Calculated properties

## Zr2TiVAs2 [Immm]
r2SCAN+D3(BJ)-ATM results
remark: doubtful
formation energy referenced to the I4/mmm phases of ZrTiAs and ZrVAs: -18.13 meV per atom